According to r2SCAN meta-GGA, CsCl-type YbZn (remark: metallic, and in good metals electrons carry most of the heat) has a ratio of bulk modulus to shear modulus of 1.51, a longitudinal sound velocity of 3.23 km/s, a transverse elastic wave velocity v_t of 1.91 km/s, an average acoustic velocity of 2.12 km/s, a Debye characteristic temperature of 224 K and a minimum lattice thermal conductivity of 0.50 W/m·K.

When FeNi3 (phase not stated) is measured, the Debye temperature is 400 K (calorimetric, approximate value, specific heat). According to r2SCAN meta-GGA, FeNi3 (P63/mmc) (remark: metallic, and in good metals electrons carry most of the heat) has a ratio of bulk modulus to shear modulus of 2.16, a longitudinal sound velocity of 6.21 km/s, a transverse elastic wave velocity v_t of 3.32 km/s, an average acoustic velocity of 3.71 km/s, a Debye characteristic temperature of 499 K and a minimum lattice thermal conductivity of 1.5 W/m·K.

At the r2SCAN meta-GGA level, TaMo₃ (No. 74) (remark: metallic, and in good metals electrons carry most of the heat) shows a ratio of bulk modulus to shear modulus of 2.16, a longitudinal sound velocity of 5.88 km/s, a transverse elastic wave velocity v_t of 3.15 km/s, an average acoustic velocity of 3.51 km/s, a Debye characteristic temperature of 414 K and a minimum lattice thermal conductivity of 1.1 W/m·K.

According to r2SCAN meta-GGA, La₂Au₃Zn₄Sn (No. 115) (remark: metallic, and in good metals electrons carry most of the heat) has a ratio of bulk modulus to shear modulus of 4.65, a longitudinal sound velocity of 3.43 km/s, a transverse elastic wave velocity v_t of 1.40 km/s, an average acoustic velocity of 1.59 km/s, a Debye characteristic temperature of 171 K and a minimum lattice thermal conductivity of 0.45 W/m·K.

At the r2SCAN+rVV10 level, Ca₅Ga₂Sb₆ (No. 55) shows a ratio of bulk modulus to shear modulus of 1.62, a longitudinal sound velocity of 4.10 km/s, a transverse elastic wave velocity v_t of 2.39 km/s, an average acoustic velocity of 2.65 km/s, a Debye characteristic temperature of 257 K and a minimum lattice thermal conductivity of 0.53 W/m·K.

According to r2SCAN meta-GGA, Ag₇Hf₆F₃₁ (No. 148) has a ratio of bulk modulus to shear modulus of 3.18, a longitudinal sound velocity of 4.21 km/s, a transverse elastic wave velocity v_t of 1.98 km/s, an average acoustic velocity of 2.23 km/s, a Debye characteristic temperature of 287 K and a minimum lattice thermal conductivity of 0.85 W/m·K.

At the r2SCAN+rVV10 level, cubic cesium lead tribromide shows a ratio of bulk modulus to shear modulus of 2.32, a longitudinal sound velocity of 2.75 km/s, a transverse elastic wave velocity v_t of 1.44 km/s, an average acoustic velocity of 1.61 km/s, a Debye characteristic temperature of 139 K and a minimum lattice thermal conductivity of 0.26 W/m·K.

At the r2SCAN+rVV10 level, C10H10N4O (Cc) shows a ratio of bulk modulus to shear modulus of 3.57, a longitudinal sound velocity of 3.73 km/s, a transverse elastic wave velocity v_t of 1.68 km/s, an average acoustic velocity of 1.90 km/s, a Debye characteristic temperature of 268 K and a minimum lattice thermal conductivity of 0.89 W/m·K.

At the r2SCAN meta-GGA level, Sr₂Ca₃Pt₂ (No. 12) (remark: metallic, and in good metals electrons carry most of the heat) shows a ratio of bulk modulus to shear modulus of 1.97, a longitudinal sound velocity of 3.12 km/s, a transverse elastic wave velocity v_t of 1.72 km/s, an average acoustic velocity of 1.92 km/s, a Debye characteristic temperature of 181 K and a minimum lattice thermal conductivity of 0.37 W/m·K.

At the r2SCAN meta-GGA level, MoPd₅Au₂ (No. 139) (remark: metallic, and in good metals electrons carry most of the heat) shows a ratio of bulk modulus to shear modulus of 2.96, a longitudinal sound velocity of 4.45 km/s, a transverse elastic wave velocity v_t of 2.15 km/s, an average acoustic velocity of 2.41 km/s, a Debye characteristic temperature of 288 K and a minimum lattice thermal conductivity of 0.78 W/m·K.

At the r2SCAN meta-GGA level, Mg₄Ag₂Ga₅ (No. 10) (remark: metallic, and in good metals electrons carry most of the heat) shows a ratio of bulk modulus to shear modulus of 2.61, a longitudinal sound velocity of 4.19 km/s, a transverse elastic wave velocity v_t of 2.11 km/s, an average acoustic velocity of 2.36 km/s, a Debye characteristic temperature of 267 K and a minimum lattice thermal conductivity of 0.68 W/m·K.

According to r2SCAN+U+rVV10, KV₂Br₆ (No. 12) has a ratio of bulk modulus to shear modulus of 2.15, a longitudinal sound velocity of 2.95 km/s, a transverse elastic wave velocity v_t of 1.58 km/s, an average acoustic velocity of 1.76 km/s, a Debye characteristic temperature of 168 K and a minimum lattice thermal conductivity of 0.35 W/m·K.